Simulation summary

DFT-HSE06 predicts that Y3Sc4AlN8 [P2] has a calculated max. energy gap near E<sub>F</sub> of 1.153 eV and a calculated HOMO-LUMO gap of 1.153 eV. vdW-DF-cx gives BaScCuSe3 [P21/m] a calculated max. energy gap near E<sub>F</sub> of 0.403 eV and a calculated HOMO-LUMO gap of 0.403 eV. CAM-B3LYP predicts that a neutral missing Cd atom (site 5 of 7) in Cd<sub>7</sub>ZnSe<sub>5</sub>Te<sub>3</sub> [P3m1] (48-atom cell) (remark: doubtful) has a calculated max. energy gap near E<sub>F</sub> of 1.240 eV and a cell spin magnetic moment of 0.000 Bohr magnetons. BLYP+D3(BJ) predicts that a N-for-O substitution in disodium peroxide [P6<sub>3</sub>/mmc] (1 in 16) has a calculated max. energy gap near E<sub>F</sub> of 0.698 eV and a calculated HOMO-LUMO gap of 0.000 eV. DFT-HSE06 predicts that a neutral Li interstitial in RbAgPtF6 [P312] (27-atom cell) has a calculated max. energy gap near E<sub>F</sub> of 3.085 eV and a calculated HOMO-LUMO gap of 0.000 eV. GW (G0W0@r2SCAN) predicts that AlBN2 [R3m] has a calculated max. energy gap near E<sub>F</sub> of 4.566 eV and a calculated HOMO-LUMO gap of 4.566 eV. DFT-HSE06 gives HgTl<sub>2</sub>SnI<sub>4</sub> (mercury thallium tin iodide) [C2/m] a calculated max. energy gap near E<sub>F</sub> of 2.335 eV and a calculated HOMO-LUMO gap of 2.335 eV. r2SCAN+D3(BJ)-ATM predicts that MgAg<sub>2</sub>SnS<sub>4</sub> (magnesium silver tin sulfide) [P-42m] has a calculated max. energy gap near E<sub>F</sub> of 0.957 eV and a calculated HOMO-LUMO gap of 0.957 eV. DFT-HSE06 gives Sb substituting for B in cubic BAs [F-43m] (1 in 27) a calculated max. energy gap near E<sub>F</sub> of 1.232 eV and a calculated HOMO-LUMO gap of 0.000 eV. In experiments on undoped BAs (zincblende, F-43m), the band gap is 1.82 eV. DD-r2SCANH gives Co substituting for Zn in zinc-blende ZnS [F-43m] (6.25% Co) (remark: doubtful: the step to a band edge, which was taken from another method's bands, may not hold here) a calculated max. energy gap near E<sub>F</sub> of 3.715 eV and a calculated HOMO-LUMO gap of 3.715 eV. In experiments on undoped ZnS (zincblende, F-43m), the band gap is 3.68 eV (300 K). DFT-HSE06 gives Al<sub>7</sub>GeC<sub>4</sub>O<sub>4</sub> [Cm] (close pair) a calculated max. energy gap near E<sub>F</sub> of 0.741 eV and a calculated HOMO-LUMO gap of 0.108 eV. DFT-HSE06 predicts that Cd<sub>3</sub>S<sub>2</sub>Te [Cm] has a calculated max. energy gap near E<sub>F</sub> of 1.478 eV and a calculated HOMO-LUMO gap of 1.478 eV.